First-principles data

* Ni(Me-AMD)2/SiH2Cl2 thermal ALD process for NiSi2 on Si-terminated NiSi2(111), doses: 10 Pa for 2 s then 100 Pa for 10 s, with 5 s purges, Me-amd: N,N'-dimethylacetamidinate: a mean-field microkinetic model on rev-vdW-DF2 (worse than guessing on published processes) (remark: this model missed its lab check; growth from the precursor alone may be false; the precursor already loosens a ligand as it lands; the model has no sink for the precursor's carbon, so any that stays limits growth; saturation is unsure, as dense layers rebuild the surface; no growth of NiSi2, with solid C favoured; that may be false, as this functional puts deposition too far uphill; not yet steady) net areal density of Ni atoms added per cycle at 200 °C 0.0082 atoms/nm², net areal density of Si atoms added per cycle at 200 °C 0.00 atoms/nm²
* thermal ALD of Ni2Si on Ni-terminated δ-Ni2Si(100) (axes b < a < c) from Ni(EtCp)2, then SiH3Cl, doses: 10 Pa for 2 s then 100 Pa for 10 s, with 5 s purges: a mean-field microkinetic model on RPBE//rev-vdW-DF2 (worse than guessing on published processes) (remark: this model missed its lab check; growth from the precursor alone may be false; the model has no sink for the precursor's carbon, so any that stays limits growth; some by-products' volatility is assumed; saturation is unsure, as dense layers rebuild the surface; no growth of Ni2Si; that may be false, as this functional puts deposition too far uphill) net areal density of Ni atoms added per cycle at 400 °C 0.00 atoms/nm², net areal density of Si atoms added per cycle at 400 °C 0.00 atoms/nm²
* CpNi(η³-C3H5)/SiH2I2 thermal ALD process for NiSi on Ni/Si-terminated NiSi(111), doses: 10 Pa for 2 s then 100 Pa for 10 s, with 5 s purges: a mean-field microkinetic model on r2SCAN+rVV10//rev-vdW-DF2 (worse than guessing on published processes) (remark: this model missed its lab check; the model has no sink for the precursor's carbon, so any that stays limits growth; no growth of NiSi, with solid SiC favoured; that may be false, as this functional puts deposition too far uphill; not yet steady) net areal density of Ni atoms added per cycle at 100 °C 0.00 atoms/nm², net areal density of Si atoms added per cycle at 100 °C 0.031 atoms/nm²